Computed values

Compound  System  Method  Remark  Result
germanium-doped c-BN (F-43m) (Ge on 1.56% of B sites, 1.3×10²¹ Ge atoms per cm³)  regularly spaced neutral dopants, constrained to the pristine r2SCAN cell, no SO coupling  HSE06 on r2SCAN geometries  not checked against measurements  Fermi level above the conduction band edge 0.497 eV
Te-substituted AlAs (F-43m, As-site dopant fraction 6.25%, dopant concentration 1.4×10²¹ cm⁻³)  regularly spaced neutral dopants, constrained to the pristine r2SCAN cell, no SO coupling  HSE06 on r2SCAN geometries  not checked against measurements  Fermi level above the conduction band edge (undoped host with as many electrons in jellium) 0.514 eV
InN (space group P6_3mc) doped with 4.5×10²⁰ cm⁻³ of Se replacing 1.39% of the N atoms  regularly spaced neutral dopants, constrained to the pristine r2SCAN cell, no SO coupling  TASK on r2SCAN geometries  not checked against measurements  Fermi level above the conduction band edge (undoped host with as many electrons in jellium) 1.181 eV
S-doped GaAlAs2 (P-4m2, 1.56% of As sites substituted, 3.4×10²⁰ cm⁻³)  neutral dopants arranged periodically in an ordered alloy, fixed undoped r2SCAN cell, without spin-orbit interaction  LAK on r2SCAN geometries  not checked against measurements; the sampled k-points may miss some valleys  Fermi level above the conduction band edge (undoped host with as many electrons in jellium) 0.313 eV